Within r2SCAN+rVV10, a (021)-oriented Hg₆Si₂O₇ surface (C2/m, no. 12) is found to have a γ_surf of 0.6 J/m^2.
Within r2SCAN meta-GGA, a (011̄2)-oriented intermetallic Ca₄Al₁₅ surface (R3̄m, no. 166) is found to have a γ_surf of 0.6 J/m^2.
Within r2SCAN+rVV10, a (001)-oriented Cd₂Pb₂As₃P surface (C2, no. 5) is found to have a γ_surf of 0.6 J/m^2.
Within r2SCAN+rVV10, the (11-1) surface of Sb3Se4 (C2/m) is found to have a γ_surf of 0.2 J/m^2.
A (213̄0)-oriented surface of stumpflite (PtSb) was studied in r2SCAN meta-GGA, where its γ_surf equals 0.7 J/m^2.
A (102)-oriented surface of nickel telluride (Ni₂Te) (P4/nmm, no. 129) (ISPIN = 1) was studied in r2SCAN+rVV10, where its γ_surf equals 0.6 J/m^2.
a (011)-oriented Hf₂Sb₃Te surface (Pnnm, no. 58) was studied in r2SCAN+rVV10, where its γ_surf equals 0.8 J/m^2.
A (100)-oriented surface of BaY₂F₈ (BYF) (C2/m, no. 12) was studied in r2SCAN meta-GGA, where its γ_surf equals 0.6 J/m^2.
A (101̄3)-oriented surface of nickel hafnium antimonide (Ni₂HfSb) (P6₃/mmc, no. 194) (ISPIN = 1) was studied in r2SCAN+rVV10, where its γ_surf equals 2.0 J/m^2.
a (111)-oriented Ag₂CdSiSe₃S surface (Cm, no. 8) was studied in r2SCAN+rVV10, where its γ_surf equals 0.5 J/m^2.
A (11̄1)-oriented surface of yttrium palladium aluminum oxide (Y₁₆PdAl₁₅O₄₈) (P1̄, no. 2) was studied in DFT (PBEsol) (remark: may be polar), where its γ_surf equals 1.5 J/m^2.
Within r2SCAN meta-GGA, a (101)-oriented intermetallic Zr₂IrGa₈ surface (P4/mmm, no. 123) is found to have a γ_surf of 1.1 J/m^2.